Calculated properties

Li3N (space group P6/mmm), -2% biaxial strain in the (0001) plane / DFT (r2SCAN) / lowest zone-centre optic mode frequency (negative when imaginary) -90.54 cm⁻¹ / average high-frequency dielectric constant 5.121 / polarization-averaged long-wavelength refractive index 2.263; vs experiment: unstrained Li3N (P6/mmm): refractive index 2.12 (at 589 nm)
Mn5Pb2Al (space group I4/mmm) / hybrid DFT (HSE06) (remark: doubtful: it relaxed to a cell whose proportions differ from the given one's by over 8%) / lowest zone-centre optic mode frequency (negative when imaginary) -39.18 cm⁻¹
Rh2W (space group I4/mmm, tetragonal) / hybrid DFT (HSE06) / lowest zone-centre optic mode frequency (negative when imaginary) 138.5 cm⁻¹
CoRu7Nb2 (space group P3m1, trigonal) / PET-OMat-S (machine-learned potential) / lowest zone-centre optic mode frequency (negative when imaginary) 33.10 cm⁻¹
Au2SrP2 (space group I4/mmm, tetragonal) / DFT (PBEsol) / lowest zone-centre optic mode frequency (negative when imaginary) -50.54 cm⁻¹
In2NiIrMg4 (space group P-6m2, hexagonal) / hybrid DFT (HSE06) / lowest zone-centre optic mode frequency (negative when imaginary) 66.72 cm⁻¹
Ni3N2 (space group R-3c) / DFT (PBEsol) / lowest zone-centre optic mode frequency (negative when imaginary) -85.08 cm⁻¹
W4Ru3Al (space group Pmmm) / MACE-MPA-0 (machine-learned potential) / lowest zone-centre optic mode frequency (negative when imaginary) -123.2 cm⁻¹
Co2Y3Si3 (space group C2/m, monoclinic) / MACE-MPA-0 (machine-learned potential) / lowest zone-centre optic mode frequency (negative when imaginary) 68.10 cm⁻¹
LuYLa2O6 (space group Pm, monoclinic) / MACE-MPA-0 (machine-learned potential) / lowest zone-centre optic mode frequency (negative when imaginary) 70.22 cm⁻¹
LaIr2AsSi (space group I4mm) / DFT (PBEsol) / lowest zone-centre optic mode frequency (negative when imaginary) 96.02 cm⁻¹
C12H20CoN2O12 (space group C2/m), at 1 GPa / r²SCAN+rVV10 / lowest zone-centre optic mode frequency (negative when imaginary) -599.1 cm⁻¹